Simulation summary

Rh3Fe2Mn [P4/mmm] / r2SCAN meta-GGA / Mn 3d partial density of states at the Fermi level per eV per Mn atom 0.11 / Fe 3d partial density of states at the Fermi level per eV per Fe atom 0.30 / Rh 4d partial density of states at the Fermi level per eV per Rh atom 0.097
CrMnKCl5 [C2/c] / r²SCAN+U+rVV10 / valence band edge splitting ΔEv between spin channels 1.45 eV / opposite-spin CBM relative to the overall CBM 1.86 eV
Y2NiPtGa4 [Amm2] / r2SCAN meta-GGA / N(EF) with SOC 0.36 per eV per atom
ZnRhLa3 [Fmmm] / r2SCAN meta-GGA / ⟨q_Bader⟩(La) 0.97 e / ⟨q_Bader⟩(Rh) -1.69 e / ⟨q_Bader⟩(Zn) -1.22 e
In2Pd3IrLa2 [P3m1] / r2SCAN meta-GGA / n(La 5d) per atom summed over filled states 2.1 / EF-referenced center of mass of the occupied La 5d partial DOS -2.44 eV / n(La 4f) per atom summed over filled states 0.2 / EF-referenced center of mass of the occupied La 4f partial DOS -2.11 eV / n(Ir 5d) per atom summed over filled states 8.1 / EF-referenced center of mass of the occupied Ir 5d partial DOS -2.11 eV
Bi2AlNaK2 [Ibam] / r²SCAN+rVV10 / effective mass of electrons along the crystallographic c axis 0.11 mₑ / electron m* (∥ a) 0.12 mₑ / effective electron mass in the b direction 0.13 mₑ
PdSrAs [I41md] / r2SCAN meta-GGA / free-carrier plasma frequency 3.69 eV / Fermi-surface rms average of vF 5.59 ×10⁵ m/s / ρ0λ product 20.4 ×10⁻¹⁶ Ω m² / minimum plasma energy ħω_p 3.30 eV / largest principal value of ωp 3.88 eV / resistivity–mean free path product along the best axis 18.2 ×10⁻¹⁶ Ω m²
Y8Si3Te4Se [R-3m] / r²SCAN+rVV10 / atomic volume 27.0 Å³/atom
OsRb3O5 [Cmcm] / r2SCAN meta-GGA / me* 2.90 mₑ
Mn3CrW2 [R-3m] / r2SCAN meta-GGA / CIELAB lightness 81 / CIELAB a* (+ red, − green) 0.00 / yellowness (b*) 1 / CIELAB chroma C* 1
InAu5Sb2 [P21/m] / r2SCAN meta-GGA / Au 5d partial density of states at the Fermi level per eV per Au atom 0.084 / In 5s partial density of states at the Fermi level per eV per In atom 0.11 / In 5p partial density of states at the Fermi level per eV per In atom 0.25 / Sb 5s partial density of states at the Fermi level per eV per Sb atom 0.038 / Sb 5p partial density of states at the Fermi level per eV per Sb atom 0.45
Ge2Nb2O7 [P21] / r2SCAN meta-GGA / Nb–O nearest-neighbor distance 1.79 Å / Ge–O nearest-neighbor distance 1.86 Å
Tl2GeTeO6 [R3] / r²SCAN+rVV10 shifted to the HSE06 gap / E_onset (direct absorption, α = 1/μm) 3.30 eV / theoretical energy difference ΔE (absorption onset minus band gap) 0.11 eV / E_onset (direct absorption, α = 10/μm) 3.89 eV / optical absorption coefficient for vertical transitions at a wavelength of 589 nm 0.00 per μm / photovoltaic efficiency limit of a 0.5 μm film from direct optical transitions 2.1 %
Ba2P2O7 [P1] / r²SCAN shifted to the HSE06 gap / E_onset (direct absorption, α = 1/μm) 7.40 eV / theoretical energy difference ΔE (absorption onset minus band gap) 0.18 eV / E_onset (direct absorption, α = 10/μm) 7.72 eV / optical absorption coefficient for vertical transitions at a wavelength of 589 nm 0.00 per μm / photovoltaic efficiency limit of a 0.5 μm film from direct optical transitions 0.0 %
Al [P4132] / r2SCAN meta-GGA / Al 3p partial density of states at the Fermi level per eV per Al atom 0.25
Rb2CuAuO4 [Amm2] / r²SCAN shifted to the HSE06 gap / refractive index along the a axis at 589 nm 2.18 / refractive index n along [010] at λ = 589 nm 1.59 / refractive index for 589 nm light polarised parallel to the c-axis 1.97
Ga3FeSc4 [P4/mmm] / r2SCAN meta-GGA / formation enthalpy -0.50 eV per atom
Pt2RhTi5 [P-4m2] / r2SCAN meta-GGA / average interband contribution to Im(ε) in the 800–2500 nm range 49
Nb2CoMg2O8 [C2/c] / r²SCAN+U / formation enthalpy -2.79 eV per atom
Ga9Cu2Y3 [Immm] / r2SCAN meta-GGA / n(Y 4d) per atom summed over filled states 2.2 / EF-referenced center of mass of the occupied Y 4d partial DOS -2.58 eV / n(Cu 3d) per atom summed over filled states 9.7 / EF-referenced center of mass of the occupied Cu 3d partial DOS -3.70 eV / n(Ga 4s) per atom summed over filled states 1.0 / EF-referenced center of mass of the occupied Ga 4s partial DOS -7.06 eV
Zn2Ru4HfGe [P4/mmm] / r2SCAN meta-GGA / modulus of elasticity in shear 97.7 GPa / elastic modulus (E) 254 GPa / Poisson's ratio ν 0.30 / calculated density 11.5 g/cm³ / bulk modulus 212 GPa / universal anisotropy factor AU 0.21
WPr2C2 [P42/mnm] / r2SCAN meta-GGA / atomic volume 17.9 Å³/atom
Pb3CsCl7 [C2/m] / r²SCAN+rVV10 / zz component of the Cs electric-field-gradient tensor in its principal axis system -9.48 ×10²¹ V/m² / EFG asymmetry (Cs) 0.26 / modulus of the cesium nuclear quadrupole coupling e²Qq/h 0.786 MHz / Cs NQR frequency ν_NQR (highest line) 0.167 MHz
TaPd8Al2 [C2/m] / r2SCAN meta-GGA / ⟨q_Bader⟩(Ta) 1.62 e / ⟨q_Bader⟩(Pd) -0.68 e / ⟨q_Bader⟩(Al) 1.89 e
C18H13N5 [P-1] / r²SCAN+rVV10 / C–H nearest-neighbor distance 1.08 Å / C–N nearest-neighbor distance 1.16 Å / smallest carbon–carbon separation d_min 1.39 Å
Sn2Pd3Ba [P6mm] / r2SCAN meta-GGA / modulus of the palladium nuclear quadrupole coupling e²Qq/h 93.0 MHz / Pd NQR frequency ν_NQR (highest line) 27.7 MHz / zz component of the Sn electric-field-gradient tensor in its principal axis system -14.6 ×10²¹ V/m² / EFG asymmetry (Sn) 0.00
AgPtScO4 [Imma] / r2SCAN meta-GGA / E above hull 91 meV atom⁻¹ / cohesive energy per atom 5.05 eV per atom / calculated density 7.53 g/cm³ / formation energy with SOC -1.644 eV per atom
Cr2AgKO7 [Pnma] / r2SCAN meta-GGA (remark: elastically unstable) / stiffness coefficient c44 -8.7 GPa / stiffness coefficient c55 11.3 GPa / stiffness coefficient c66 17.3 GPa
Pt4Sr3Si2 [C2/m] / r2SCAN meta-GGA / Sr 4d partial density of states at the Fermi level per eV per Sr atom 0.27 / Pt 5d partial density of states at the Fermi level per eV per Pt atom 0.20 / Si 3p partial density of states at the Fermi level per eV per Si atom 0.41
In8CuSc2 [P4/mmm] / r2SCAN meta-GGA / volume-normalized absorption cross section of a small nanosphere in water (400–700 nm) 11 μm²/μm³ / volume-normalized absorption cross section of a small nanosphere in water (700–1350 nm) 3.5 μm²/μm³
InMoO4 [Cmmm] / r²SCAN+U / E above hull 8 meV atom⁻¹ / calculated density 6.31 g/cm³
Fe2Pd8As [C2/m] / r2SCAN meta-GGA / density of states at the Fermi energy 0.53 per eV per atom